Computed values

At the optB88-vdW//rev-vdW-DF2 level, adsorbed CH$_3$C(CH$_2$)NH$_2$ on Cu(111) (remark: the same calculation in rev-vdW-DF2 missed its lab check) shows a surface binding energy of the adsorbate, E$_b$ (negative if bound) of -0.91 eV and an E$_f$ [CH$_4$(g)/NH$_3$(g)/H$_2$(g) reference] of 2.31 eV.
At the r2SCAN+rVV10 level, SF6 adsorbed on 4H-SiC(0001), with one H on each top Si atom (coverage 1.02 per nm², intact) (remark: not checked against measurements) shows an adsorption energy, negative when adsorption is favourable of -0.17 eV.
At the optB88-vdW//rev-vdW-DF2 level, Ni(acac)2 adsorbed on Al/Ni-terminated NiAl(110) precovered with 21.9 Ni per nm² (1.64 nm² cell, acac: acetylacetonate) (remark: the same calculation in rev-vdW-DF2 missed its lab check on clean surfaces; the program warned about an electronic state) shows a surface binding energy of the adsorbate, E$_b$ (negative if bound) of -3.28 eV.
At the RPBE//rev-vdW-DF2 level, Ru(tmm)(CO)3 adsorbed on Ru(0001) precovered with 10.1 O per nm² (1.59 nm² cell, tmm: trimethylenemethane) (remark: the same calculation in rev-vdW-DF2 missed its lab check on clean surfaces) shows a surface binding energy of the adsorbate, E$_b$ (negative if bound) of 1.10 eV.
At the RPBE//rev-vdW-DF2 level, CH$_3$CHO adspecies on the Si termination of CoSi$_2$(111) (remark: the same calculation in rev-vdW-DF2 missed its lab check) shows a surface binding energy of the adsorbate, E$_b$ (negative if bound) of -0.19 eV and an E$_f$ [CH$_4$(g)/H$_2$O(g)/H$_2$(g) reference] of 2.52 eV.
At the rev-vdW-DF2//r2SCAN+rVV10 level, EtSH adsorbed on fluorinated monoclinic ZrO2(-111), with 18.0 F per nm² (coverage 0.75 per nm², intact) (remark: not checked against measurements; the surface is metastable, as it has a lower form; a bond of the surface opens) shows an adsorption energy, negative when adsorption is favourable of -0.79 eV.
According to optB88-vdW//rev-vdW-DF2, surface-bound NO on (001)-oriented, Mo/N-terminated beta-phase Mo$_2$N (remark: the same calculation in rev-vdW-DF2 missed its lab check) has a surface binding energy of the adsorbate, E$_b$ (negative if bound) of -3.75 eV and an E$_f$ [NH$_3$(g)/H$_2$O(g)/H$_2$(g) reference] of 0.35 eV.
At the r2SCAN+rVV10//rev-vdW-DF2 level, Mo(CO)6 adsorbed on Mo(110) with a precoverage of 9.1 NH nm⁻² (simulation cell of 1.75 nm² in the surface plane) (remark: the same calculation in rev-vdW-DF2 missed its lab check on clean surfaces) shows a surface binding energy of the adsorbate, E$_b$ (negative if bound) of -4.53 eV and an E$_{ads}$ − E$_{ads}$(clean surface), positive if weaker of 0.73 eV.
According to rev-vdW-DF2//r2SCAN+rVV10, SiH2I2 adsorbed on hydroxylated wurtzite ZnO(10-10), with 3.0 terminal OH, 3.0 bridging OH and 3.0 H2O per nm² (coverage 0.75 per nm², intact) (remark: not checked against measurements; at best metastable, as a reacted form is lower in r2SCAN+rVV10) has an adsorption energy, negative when adsorption is favourable of -1.01 eV.
According to r2SCAN+rVV10, adsorbed W(CO)$_6$ on clean TiN(100) (coverage 0.86 per nm², intact) (remark: this method missed its lab check) has an adsorption energy, negative when adsorption is favourable of -1.70 eV.
According to r2SCAN+rVV10, SiH2(NMe2)2 adsorbed on β-Si3N4(0001) with 6.0 NH2 and 6.0 NH per nm² (coverage 0.67 per nm², intact) (remark: not checked against measurements) has an adsorption energy, negative when adsorption is favourable of -0.55 eV.
At the HSE06-D3//r2SCAN+rVV10 level, SiH$_3$ on the (0001) face of low-quartz SiO$_2$ bearing 9.7 geminal silanol groups per nm² (coverage 0.70 per nm², intact) (remark: the same calculation in r2SCAN+rVV10 missed its lab check) shows an adsorption energy, negative when adsorption is favourable of -0.23 eV.